First-principles data

We ran AMSET without the carriers' screening of phonons (r²SCAN's bands fitted to HSE06's, with spin-orbit coupling) on ordered MgTe₀.₇₅Se₀.₂₅ in P4̄m2 and found that its p-type carrier mobility at 600 K computed with AMSET is 6 cm²/Vs, its AMSET power factor S²σ at optimal hole doping at 600 K is 6.6 μW/(cm K²), its AMSET-predicted Seebeck coefficient α at nh = 10¹⁹ cm⁻³ and T = 600 K is 435 uV/K, its p-type zT_max at 600 K for an assumed κ_lat is 0.29, its hole drift mobility along the second-best axis at T = 600 K from AMSET is 7 cm²/Vs and its Fröhlich scattering rate for holes in the pristine material at 600 K is 222.3 per ps.
We ran AMSET without the carriers' screening of phonons (r²SCAN's bands fitted to HSE06's, with spin-orbit coupling) on Si₂TeSe₂ in Cc and found that its p-type carrier mobility at 600 K computed with AMSET is 6 cm²/Vs, its AMSET power factor S²σ at optimal hole doping at 600 K is 6.4 μW/(cm K²), its AMSET-predicted Seebeck coefficient α at nh = 10¹⁹ cm⁻³ and T = 600 K is 454 uV/K, its p-type zT_max at 600 K for an assumed κ_lat is 0.32, its hole drift mobility along the second-best axis at T = 600 K from AMSET is 8 cm²/Vs and its Fröhlich scattering rate for holes in the pristine material at 600 K is 173.4 per ps.
When SrZnOSe in P6₃mc (temperature: 600, carriers: holes, doping: 19) is calculated with AMSET, without screening, in r²SCAN, the p-type carrier mobility at 600 K computed with AMSET is 4 cm²/Vs, the AMSET-predicted Seebeck coefficient α at nh = 10¹⁹ cm⁻³ and T = 600 K is 440 uV/K and the AMSET power factor S²σ at optimal hole doping at 600 K is 4.5 μW/(cm K²).
When CdSiP₂ chalcopyrite (temperature: 600, carriers: holes, doping: 19) is calculated with AMSET, without screening, in r²SCAN with spin-orbit coupling, the p-type carrier mobility at 600 K computed with AMSET is 43 cm²/Vs, the AMSET-predicted Seebeck coefficient α at nh = 10¹⁹ cm⁻³ and T = 600 K is 412 uV/K and the AMSET power factor S²σ at optimal hole doping at 600 K is 33.3 μW/(cm K²).
When gamma-In₂Se₃ is calculated with AMSET without the carriers' screening of phonons (r²SCAN's bands fitted to HSE06's, with spin-orbit coupling), the p-type carrier mobility at 600 K computed with AMSET is 2 cm²/Vs, the AMSET power factor S²σ at optimal hole doping at 600 K is 3.1 μW/(cm K²), the AMSET-predicted Seebeck coefficient α at nh = 10¹⁹ cm⁻³ and T = 600 K is 459 uV/K, the p-type zT_max at 600 K for an assumed κ_lat is 0.17, the hole drift mobility along the second-best axis at T = 600 K from AMSET is 3 cm²/Vs and the Fröhlich scattering rate for holes in the pristine material at 600 K is 283.1 per ps.
When ZnIn2S4 in R3m is calculated with AMSET without the carriers' screening of phonons (r²SCAN's bands fitted to HSE06's, with spin-orbit coupling), the p-type carrier mobility at 600 K computed with AMSET is 8 cm²/Vs, the AMSET power factor S²σ at optimal hole doping at 600 K is 8.2 μW/(cm K²), the AMSET-predicted Seebeck coefficient α at nh = 10¹⁹ cm⁻³ and T = 600 K is 439 uV/K, the p-type zT_max at 600 K for an assumed κ_lat is 0.40, the hole drift mobility along the second-best axis at T = 600 K from AMSET is 13 cm²/Vs and the Fröhlich scattering rate for holes in the pristine material at 600 K is 197.4 per ps.
When Mg₃SeS₂ in Cc is calculated with AMSET without the carriers' screening of phonons (r²SCAN's bands fitted to HSE06's, with spin-orbit coupling), the p-type carrier mobility at 600 K computed with AMSET is 1 cm²/Vs, the AMSET power factor S²σ at optimal hole doping at 600 K is 3.5 μW/(cm K²), the AMSET-predicted Seebeck coefficient α at nh = 10¹⁹ cm⁻³ and T = 600 K is 532 uV/K, the p-type zT_max at 600 K for an assumed κ_lat is 0.19, the hole drift mobility along the second-best axis at T = 600 K from AMSET is 1 cm²/Vs and the Fröhlich scattering rate for holes in the pristine material at 600 K is 410.5 per ps.
When Sn₃S₄ in C2/m is calculated with AMSET without the carriers' screening of phonons (r²SCAN's bands fitted to HSE06's, with spin-orbit coupling), the p-type carrier mobility at 600 K computed with AMSET is 25 cm²/Vs, the AMSET power factor S²σ at optimal hole doping at 600 K is 7.7 μW/(cm K²), the AMSET-predicted Seebeck coefficient α at nh = 10¹⁹ cm⁻³ and T = 600 K is 311 uV/K, the p-type zT_max at 600 K for an assumed κ_lat is 0.29, the hole drift mobility along the second-best axis at T = 600 K from AMSET is 16 cm²/Vs and the Fröhlich scattering rate for holes in the pristine material at 600 K is 139.8 per ps.
We ran AMSET without the carriers' screening of phonons (r²SCAN's bands fitted to HSE06's, with spin-orbit coupling) on AgCuMgSiTe₄ in I4̄ and found that its p-type carrier mobility at 600 K computed with AMSET is 66 cm²/Vs, its AMSET power factor S²σ at optimal hole doping at 600 K is 21.0 μW/(cm K²), its AMSET-predicted Seebeck coefficient α at nh = 10¹⁹ cm⁻³ and T = 600 K is 361 uV/K, its p-type zT_max at 600 K for an assumed κ_lat is 0.77, its hole drift mobility along the second-best axis at T = 600 K from AMSET is 65 cm²/Vs and its Fröhlich scattering rate for holes in the pristine material at 600 K is 43.7 per ps.
When KAlH₂ in Cmcm is calculated with AMSET without the carriers' screening of phonons (r²SCAN's bands fitted to HSE06's, with spin-orbit coupling), the p-type carrier mobility at 600 K computed with AMSET is 10 cm²/Vs, the AMSET power factor S²σ at optimal hole doping at 600 K is 14.4 μW/(cm K²), the AMSET-predicted Seebeck coefficient α at nh = 10¹⁹ cm⁻³ and T = 600 K is 489 uV/K, the p-type zT_max at 600 K for an assumed κ_lat is 0.67, the hole drift mobility along the second-best axis at T = 600 K from AMSET is 0.0 cm²/Vs and the Fröhlich scattering rate for holes in the pristine material at 600 K is 350.8 per ps.
When Mg₃Te₂Se in Cmc2₁ (temperature: 600, bands: hse06, carriers: holes, doping: 19) is calculated with AMSET without the carriers' screening of phonons (r²SCAN's bands fitted to HSE06's, with spin-orbit coupling), the p-type carrier mobility at 600 K computed with AMSET is 4 cm²/Vs, the hole drift mobility along the second-best axis at T = 600 K from AMSET is 4 cm²/Vs, the relative contribution of polar optical phonons to hole scattering in the pure crystal at 600 K is 90 %, the Fröhlich scattering rate for holes in the pristine material at 600 K is 230.6 per ps, the μh (p = 10¹⁹ cm⁻³, 600 K, AMSET) is 3 cm²/Vs and the AMSET-predicted p-type electrical conductivity at a carrier density of 10¹⁹ cm⁻³ and T = 600 K is 5 S/cm.
We ran AMSET without the carriers' screening of phonons (r²SCAN's bands fitted to HSE06's, with spin-orbit coupling) on Bi₄In₂Se₉ in P3̄c1 and found that its p-type carrier mobility at 600 K computed with AMSET is 15 cm²/Vs, its AMSET power factor S²σ at optimal hole doping at 600 K is 3.4 μW/(cm K²), its AMSET-predicted Seebeck coefficient α at nh = 10¹⁹ cm⁻³ and T = 600 K is 303 uV/K, its p-type zT_max at 600 K for an assumed κ_lat is 0.18, its hole drift mobility along the second-best axis at T = 600 K from AMSET is 11 cm²/Vs and its Fröhlich scattering rate for holes in the pristine material at 600 K is 180.2 per ps.
We ran AMSET, without screening, in r²SCAN with spin-orbit coupling on ottemannite Sn₂S₃ in Pnma (temperature: 600, carriers: holes, doping: 19) and found that its p-type carrier mobility at 600 K computed with AMSET is 6 cm²/Vs, its AMSET-predicted Seebeck coefficient α at nh = 10¹⁹ cm⁻³ and T = 600 K is 420 uV/K and its AMSET power factor S²σ at optimal hole doping at 600 K is 6.0 μW/(cm K²).
When ZnSiAsP in I2₁2₁2₁ is calculated with AMSET without the carriers' screening of phonons (r²SCAN's bands fitted to HSE06's, with spin-orbit coupling), the p-type carrier mobility at 600 K computed with AMSET is 101 cm²/Vs, the AMSET-predicted Seebeck coefficient α at nh = 10¹⁹ cm⁻³ and T = 600 K is 400 uV/K, the hole drift mobility along the second-best axis at T = 600 K from AMSET is 99 cm²/Vs, the Fröhlich scattering rate for holes in the pristine material at 600 K is 30.5 per ps, the relative contribution of polar optical phonons to hole scattering in the pure crystal at 600 K is 89 % and the AMSET-predicted p-type electrical conductivity at a carrier density of 10¹⁹ cm⁻³ and T = 600 K is 95 S/cm.
When ZrSe2 in P-3m1 is calculated with AMSET without the carriers' screening of phonons (r²SCAN's bands fitted to HSE06's, with spin-orbit coupling), the p-type carrier mobility at 600 K computed with AMSET is 25 cm²/Vs, the AMSET power factor S²σ at optimal hole doping at 600 K is 8.3 μW/(cm K²), the AMSET-predicted Seebeck coefficient α at nh = 10¹⁹ cm⁻³ and T = 600 K is 292 uV/K, the p-type zT_max at 600 K for an assumed κ_lat is 0.29, the hole drift mobility along the second-best axis at T = 600 K from AMSET is 13 cm²/Vs and the Fröhlich scattering rate for holes in the pristine material at 600 K is 172.5 per ps.
When K2WSe4 in Pnma is calculated with AMSET without the carriers' screening of phonons (r²SCAN's bands fitted to HSE06's, with spin-orbit coupling), the p-type carrier mobility at 600 K computed with AMSET is 2 cm²/Vs, the AMSET power factor S²σ at optimal hole doping at 600 K is 2.2 μW/(cm K²), the AMSET-predicted Seebeck coefficient α at nh = 10¹⁹ cm⁻³ and T = 600 K is 431 uV/K, the p-type zT_max at 600 K for an assumed κ_lat is 0.13, the hole drift mobility along the second-best axis at T = 600 K from AMSET is 1 cm²/Vs and the Fröhlich scattering rate for holes in the pristine material at 600 K is 532.4 per ps.
When AgMg2GaS4 in I-42m is calculated with AMSET without the carriers' screening of phonons (r²SCAN's bands fitted to HSE06's, with spin-orbit coupling), the p-type carrier mobility at 600 K computed with AMSET is 1 cm²/Vs, the AMSET power factor S²σ at optimal hole doping at 600 K is 5.2 μW/(cm K²), the AMSET-predicted Seebeck coefficient α at nh = 10¹⁹ cm⁻³ and T = 600 K is 608 uV/K, the p-type zT_max at 600 K for an assumed κ_lat is 0.28, the hole drift mobility along the second-best axis at T = 600 K from AMSET is 1 cm²/Vs and the Fröhlich scattering rate for holes in the pristine material at 600 K is 448.8 per ps.
When As2Se3 in Pnma is calculated with AMSET without the carriers' screening of phonons (r²SCAN's bands fitted to HSE06's, with spin-orbit coupling), the p-type carrier mobility at 600 K computed with AMSET is 3 cm²/Vs, the AMSET power factor S²σ at optimal hole doping at 600 K is 4.5 μW/(cm K²), the AMSET-predicted Seebeck coefficient α at nh = 10¹⁹ cm⁻³ and T = 600 K is 457 uV/K, the p-type zT_max at 600 K for an assumed κ_lat is 0.23, the hole drift mobility along the second-best axis at T = 600 K from AMSET is 4 cm²/Vs and the Fröhlich scattering rate for holes in the pristine material at 600 K is 374.2 per ps.
We ran AMSET without the carriers' screening of phonons (r²SCAN's bands fitted to HSE06's, with spin-orbit coupling) on Sc₂TeSe₂ in Immm and found that its p-type carrier mobility at 600 K computed with AMSET is 45 cm²/Vs, its AMSET power factor S²σ at optimal hole doping at 600 K is 5.7 μW/(cm K²), its AMSET-predicted Seebeck coefficient α at nh = 10¹⁹ cm⁻³ and T = 600 K is 238 uV/K, its p-type zT_max at 600 K for an assumed κ_lat is 0.22, its hole drift mobility along the second-best axis at T = 600 K from AMSET is 31 cm²/Vs and its Fröhlich scattering rate for holes in the pristine material at 600 K is 115.1 per ps.
When AgIn₅Te₈ in P4̄2m is calculated with AMSET without the carriers' screening of phonons (r²SCAN's bands fitted to HSE06's, with spin-orbit coupling), the p-type carrier mobility at 600 K computed with AMSET is 18 cm²/Vs, the AMSET power factor S²σ at optimal hole doping at 600 K is 11.9 μW/(cm K²), the AMSET-predicted Seebeck coefficient α at nh = 10¹⁹ cm⁻³ and T = 600 K is 353 uV/K, the p-type zT_max at 600 K for an assumed κ_lat is 0.36, the hole drift mobility along the second-best axis at T = 600 K from AMSET is 21 cm²/Vs and the Fröhlich scattering rate for holes in the pristine material at 600 K is 125.8 per ps.
We ran AMSET without the carriers' screening of phonons (r²SCAN's bands fitted to HSE06's, with spin-orbit coupling) on LiInS₂ in Pna2₁ and found that its p-type carrier mobility at 600 K computed with AMSET is 3 cm²/Vs, its AMSET power factor S²σ at optimal hole doping at 600 K is 5.8 μW/(cm K²), its AMSET-predicted Seebeck coefficient α at nh = 10¹⁹ cm⁻³ and T = 600 K is 488 uV/K, its p-type zT_max at 600 K for an assumed κ_lat is 0.28, its hole drift mobility along the second-best axis at T = 600 K from AMSET is 3 cm²/Vs and its Fröhlich scattering rate for holes in the pristine material at 600 K is 324.7 per ps.
When Ga4Se3 in Pnnm is calculated with AMSET without the carriers' screening of phonons (r²SCAN's bands fitted to HSE06's, with spin-orbit coupling), the p-type carrier mobility at 600 K computed with AMSET is 22 cm²/Vs, the AMSET power factor S²σ at optimal hole doping at 600 K is 3.3 μW/(cm K²), the AMSET-predicted Seebeck coefficient α at nh = 10¹⁹ cm⁻³ and T = 600 K is 281 uV/K, the p-type zT_max at 600 K for an assumed κ_lat is 0.18, the hole drift mobility along the second-best axis at T = 600 K from AMSET is 14 cm²/Vs and the Fröhlich scattering rate for holes in the pristine material at 600 K is 156.2 per ps.
We ran AMSET without the carriers' screening of phonons (r²SCAN's bands fitted to HSE06's, with spin-orbit coupling) on beta-GaO(OH) in Pmn2₁ and found that its p-type carrier mobility at 600 K computed with AMSET is 1 cm²/Vs, its AMSET power factor S²σ at optimal hole doping at 600 K is 3.0 μW/(cm K²), its AMSET-predicted Seebeck coefficient α at nh = 10¹⁹ cm⁻³ and T = 600 K is 570 uV/K, its p-type zT_max at 600 K for an assumed κ_lat is 0.17, its hole drift mobility along the second-best axis at T = 600 K from AMSET is 0.0 cm²/Vs and its Fröhlich scattering rate for holes in the pristine material at 600 K is 620.2 per ps.
When wurtzite LiI is calculated with AMSET without the carriers' screening of phonons (r²SCAN's bands fitted to HSE06's, with spin-orbit coupling), the p-type carrier mobility at 600 K computed with AMSET is 3 cm²/Vs, the AMSET power factor S²σ at optimal hole doping at 600 K is 4.5 μW/(cm K²), the AMSET-predicted Seebeck coefficient α at nh = 10¹⁹ cm⁻³ and T = 600 K is 478 uV/K, the p-type zT_max at 600 K for an assumed κ_lat is 0.23, the hole drift mobility along the second-best axis at T = 600 K from AMSET is 3 cm²/Vs and the Fröhlich scattering rate for holes in the pristine material at 600 K is 345.2 per ps.
When ZnGaPS in R3m is calculated with AMSET without the carriers' screening of phonons (r²SCAN's bands fitted to HSE06's, with spin-orbit coupling), the p-type carrier mobility at 600 K computed with AMSET is 34 cm²/Vs, the AMSET power factor S²σ at optimal hole doping at 600 K is 17.0 μW/(cm K²), the AMSET-predicted Seebeck coefficient α at nh = 10¹⁹ cm⁻³ and T = 600 K is 387 uV/K, the p-type zT_max at 600 K for an assumed κ_lat is 0.61, the hole drift mobility along the second-best axis at T = 600 K from AMSET is 47 cm²/Vs and the Fröhlich scattering rate for holes in the pristine material at 600 K is 90.1 per ps.
When Bi₂OS₂ in P4/nmm is calculated with AMSET without the carriers' screening of phonons (r²SCAN's bands fitted to HSE06's, with spin-orbit coupling), the p-type carrier mobility at 600 K computed with AMSET is 47 cm²/Vs, the AMSET power factor S²σ at optimal hole doping at 600 K is 17.6 μW/(cm K²), the AMSET-predicted Seebeck coefficient α at nh = 10¹⁹ cm⁻³ and T = 600 K is 347 uV/K, the p-type zT_max at 600 K for an assumed κ_lat is 0.74, the hole drift mobility along the second-best axis at T = 600 K from AMSET is 70 cm²/Vs and the Fröhlich scattering rate for holes in the pristine material at 600 K is 149.8 per ps.
We ran AMSET without the carriers' screening of phonons (r²SCAN's bands fitted to HSE06's, with spin-orbit coupling) on Ba₂SiTe₄ in P2₁/m and found that its p-type carrier mobility at 600 K computed with AMSET is 7 cm²/Vs, its AMSET power factor S²σ at optimal hole doping at 600 K is 2.4 μW/(cm K²), its AMSET-predicted Seebeck coefficient α at nh = 10¹⁹ cm⁻³ and T = 600 K is 342 uV/K, its p-type zT_max at 600 K for an assumed κ_lat is 0.13, its hole drift mobility along the second-best axis at T = 600 K from AMSET is 3 cm²/Vs and its Fröhlich scattering rate for holes in the pristine material at 600 K is 448.7 per ps.
When Cu₂InGaTe₄ in I4̄ is calculated with AMSET without the carriers' screening of phonons (r²SCAN's bands fitted to HSE06's, with spin-orbit coupling), the p-type carrier mobility at 600 K computed with AMSET is 103 cm²/Vs, the AMSET power factor S²σ at optimal hole doping at 600 K is 27.0 μW/(cm K²), the AMSET-predicted Seebeck coefficient α at nh = 10¹⁹ cm⁻³ and T = 600 K is 346 uV/K, the p-type zT_max at 600 K for an assumed κ_lat is 0.94, the hole drift mobility along the second-best axis at T = 600 K from AMSET is 96 cm²/Vs and the Fröhlich scattering rate for holes in the pristine material at 600 K is 34.8 per ps.
We ran AMSET without the carriers' screening of phonons (r²SCAN's bands fitted to HSE06's, with spin-orbit coupling) on Bi₂Se₃ in Pnma and found that its p-type carrier mobility at 600 K computed with AMSET is 4 cm²/Vs, its AMSET power factor S²σ at optimal hole doping at 600 K is 7.7 μW/(cm K²), its AMSET-predicted Seebeck coefficient α at nh = 10¹⁹ cm⁻³ and T = 600 K is 487 uV/K, its p-type zT_max at 600 K for an assumed κ_lat is 0.35, its hole drift mobility along the second-best axis at T = 600 K from AMSET is 4 cm²/Vs and its Fröhlich scattering rate for holes in the pristine material at 600 K is 328.3 per ps.
When In₂GeS in I4̄2d is calculated with AMSET without the carriers' screening of phonons (r²SCAN's bands fitted to HSE06's, with spin-orbit coupling), the p-type carrier mobility at 600 K computed with AMSET is 13 cm²/Vs, the AMSET power factor S²σ at optimal hole doping at 600 K is 38.1 μW/(cm K²), the AMSET-predicted Seebeck coefficient α at nh = 10¹⁹ cm⁻³ and T = 600 K is 542 uV/K, the p-type zT_max at 600 K for an assumed κ_lat is 1.23, the hole drift mobility along the second-best axis at T = 600 K from AMSET is 13 cm²/Vs and the Fröhlich scattering rate for holes in the pristine material at 600 K is 99.3 per ps.
We ran AMSET without the carriers' screening of phonons (r²SCAN's bands fitted to HSE06's, with spin-orbit coupling) on ZnBe₂Te₃ in Imm2 (temperature: 600, bands: hse06, carriers: holes, doping: 19) and found that its p-type carrier mobility at 600 K computed with AMSET is 57 cm²/Vs, its hole drift mobility along the second-best axis at T = 600 K from AMSET is 53 cm²/Vs, its relative contribution of polar optical phonons to hole scattering in the pure crystal at 600 K is 92 %, its Fröhlich scattering rate for holes in the pristine material at 600 K is 62.7 per ps, its μh (p = 10¹⁹ cm⁻³, 600 K, AMSET) is 40 cm²/Vs and its AMSET-predicted p-type electrical conductivity at a carrier density of 10¹⁹ cm⁻³ and T = 600 K is 64 S/cm.
When ZnIn₂GeN₄ in I4̄2m is calculated with AMSET without the carriers' screening of phonons (r²SCAN's bands fitted to HSE06's, with spin-orbit coupling), the p-type carrier mobility at 600 K computed with AMSET is 13 cm²/Vs, the AMSET power factor S²σ at optimal hole doping at 600 K is 21.0 μW/(cm K²), the AMSET-predicted Seebeck coefficient α at nh = 10¹⁹ cm⁻³ and T = 600 K is 487 uV/K, the p-type zT_max at 600 K for an assumed κ_lat is 0.74, the hole drift mobility along the second-best axis at T = 600 K from AMSET is 12 cm²/Vs and the Fröhlich scattering rate for holes in the pristine material at 600 K is 120.0 per ps.